Calculated properties

Crystal  Space group  Case  Functional  Remark  Result
reaction MoH2Cp2* → MoHCp2* + H* on Si-terminated tetragonal MoSi2(112) precovered with 3.6 N(CH3)2 per nm²  -  surface cell area 1.65 nm²  RPBE//rev-vdW-DF2  it binds differently on the clean surface  energy of the transition state less that on the clean surface, both relative to the gas 2.80 eV
monoclinic InGaZnO₄ (indium gallium zinc oxide)  P2/m, no. 10  V_In-W_In pair, Ga and Zn ordered in rows, charge -1, spin 1/2, on the In site with 6 O at a mean 2.19 Å and the In site with 6 O at a mean 2.19 Å, about C1 symmetry, nucleus: Zn with 4 O at 1.96 to 2.03 Å, 3.58 Å from the atom with the most spin  r2SCAN on HSE06 geometries  sensitive to the k-mesh; the isotropic part lacks core polarization  isotropic ⁶⁷Zn hyperfine coupling a 5.79 MHz; axial ⁶⁷Zn hyperfine coupling b (A∥ = a + 2b) 0.33 MHz
bare monoclinic HfO2(001)  -  N atom (bonded to N, and to Hf of the surface) of intact adsorbed N2, coverage 0.95 per nm²  HSE06 ΔSCF on r2SCAN+rVV10 geometries  not checked against measurements; the surface is metastable, as it has a lower form; less sure, as electrons probably drifted into a level that the hole pulls down  core-level N 1s binding-energy shift (relative to N bonded to N in gaseous N2) -1.03 eV
one Cl atom on free-standing monolayer h-BN with a six-atom pore (one ring) whose 6 edge atoms are each terminated by one H  -  -  transition-state theory on RPBE-D3(0) on r2SCAN+rVV10 geometries  not checked against measurements; rough, by a factor of ten or more; no tunnelling  log10 of the rate of crossing the barrier through the sheet in s⁻¹ (from where it lands, 25 °C) 0.6; log10 of the rate of crossing the barrier through the sheet in s⁻¹ (from where it lands, 400 °C) 7.4
SiO₂ on polar 4H-SiC surfaces  -  Si atom (bonded to 3 O at 1.61 to 1.81 Å and 1 Si at 2.59 Å; 2.2 Å from the defect's centre; 2.0 Å into the amorphous SiO2 from the interface at the Si face (0001) of 4H-SiC) at an O vacancy with added 2 H (charge +2; 1.2 Å into the amorphous SiO2 from the interface at the Si face (0001) of 4H-SiC) in a stack  HSE06 ΔSCF  atoms' shifts narrowly missed their lab check; one small model of the interface; the passivant doesn't stay bonded at the defect; the frozen core made Si's shifts 12% too large in test molecules  core-level Si 2p binding-energy shift (relative to the same atom without the defect) 0.79 eV
reaction Ni(acac)2(g) + 16 H2O(g) → Ni(s) + 10 CO2(g) + 23 H2(g)  -  acac: acetylacetonate  CCSD(T) with measured sublimation enthalpies  -  reaction enthalpy at 298 K 7.62 eV
rhombohedral GeTe (germanium(II) telluride)  R3m, no. 160  polar rhombohedral structure, uniaxial tension along [21̄1̄0], other stresses relaxed  r2SCAN meta-GGA  -  volume change (at 1% tensile strain) 0.3 %; volume change (at 2.5% tensile strain) 0.9 %
amorphous Ga-Zn oxide (Ga:Zn = 5:1)  -  Ga atom (bonded to 5 O; 2.57 Å from the defect) at interstitial H (charge +1; as a hydroxyl; nearest metals Ga at 2.4 Å, Ga at 2.4 Å, Ga at 2.6 Å, Zn at 2.7 Å and Zn at 3.1 Å)  r2SCAN meta-GGA  not checked against measurements; a learned potential made the glass; without the cell's charged background, about 0.2 eV higher per unit of positive charge; with the core hole its sign may differ  initial-state Ga 1s binding-energy shift (relative to its element's mean in the defect-free film) 0.05 eV; initial-state Ga 1s binding-energy shift (relative to the same atom without the defect) 0.06 eV
hexagonal TaN (tantalum(III) nitride)  P6̄2m, no. 189  V_Ta–I complex, symmetry-distinct Ta site of lowest energy, 3 I–N and 1 I–Ta contacts  r2SCAN meta-GGA  -  Bader charge of I 0.30 e; Bader volume of I 20.3 Å³
amorphous In-Zn mixed oxide with a molar In-to-Zn ratio of 2:1  -  In atom (bonded to 6 O; 3.42 Å from the defect) at an O vacancy (charge +2; the missing O was bonded to 3 In and 1 Zn; nearest metals In at 2.3 Å, In at 2.5 Å, In at 2.6 Å, In at 2.8 Å and Zn at 2.9 Å)  r2SCAN meta-GGA  not checked against measurements; a learned potential made the glass; includes a lasting rearrangement of the glass; without the cell's charged background, about 0.2 eV higher per unit of positive charge; with the core hole its sign may differ  initial-state In 1s binding-energy shift (relative to its element's mean in the defect-free film) 0.09 eV; initial-state In 1s binding-energy shift (relative to the same atom without the defect) 0.10 eV
oxidative addition reaction MoI₄ + N₂H₄ → Mo(NH₂)₂I₄ in the gas phase  -  -  r2SCAN-D4 on a saddle from the learned potential OrbMol-v2  not checked against measurements; DFT didn't confirm this saddle  transition-state electronic energy relative to the separated reactants (singlet path, step 2 of 2) 41.0 kJ/mol
Zn2SnO4 (P4122) with In on 6.25% of the Zn sites (1.5×10²¹ cm⁻³)  -  periodic array of neutral dopants, site beside 6 O, at the undoped r2SCAN lattice, site symmetry 2  r2SCAN meta-GGA  not checked against measurements; another form is close in energy, and other methods may prefer it  lattice strain along c if the cell were freed 0.649 %; lattice strain perpendicular to c if the cell were freed 0.586 %; linear lattice strain per dopant density 3.93 Å³; theoretical change in the band gap from the dopants' lattice strain alone -0.077 eV
gaseous CrO2H(NMe2)  -  name: (dimethylamido)hydridodioxochromium  ωB97X-D3(BJ)  -  Hirshfeld charge on the Cr atom 0.64 e; Hirshfeld charge on each O atom -0.33 e; Hirshfeld charge on the lone H on the central Cr -0.08 e; Hirshfeld charge on the dimethylamido ligand 0.10 e
decomposition of adsorbed Al(CH₃)₃ to adsorbed Al(CH₃)₂ and adsorbed CH₃ on Mo(321) with 5.4 preadsorbed Al atoms per nm²  -  surface cell area 1.11 nm²  harmonic transition-state theory on RPBE//rev-vdW-DF2  an adsorbed state may be short-lived; it may split as it lands; the barrier may be too low, as DFT didn't follow the whole path; may be too fast, as any rise to the separated fragments isn't counted  log10 of the forward rate constant in s⁻¹ (200 °C) 12.2; log10 of the forward rate constant in s⁻¹ (300 °C) 12.3; log10 of the forward rate constant in s⁻¹ (400 °C) 12.3
aqueous Si–O bond cleavage by H2O, assisted by NH₃, in the low-k organosilicate model cluster Si(CH₃)₂(OH)-OSi(OH)₃  -  3 additional explicit H₂O, etchant at 1 mol L⁻¹, associative reaction path  ωB97M-V/C-PCM//B3LYP-D4  this method missed its lab check  Gibbs energy barrier at 25 °C (largest rise from the reactants or any minimum reached first) 92.7 kJ/mol; log10 of the Eyring rate per bond in s⁻¹ (25 °C, 1 mol/L of etchant) -3.5
ZrCl₄ on GaN(101̄0) where each outermost Ga holds one OH and each outermost N holds one H  -  molecular adsorbate, areal density 1.01 nm⁻²  r2SCAN+rVV10  -  deformation energy of the surface 0.71 eV; deformation energy of the adsorbate 1.17 eV; interaction energy of the deformed adsorbate and surface -4.38 eV; nonlocal dispersion term of the adsorption energy -0.52 eV; zero-point energy change on adsorption 0.02 eV; highest harmonic wavenumber of the adsorbate 377 cm-1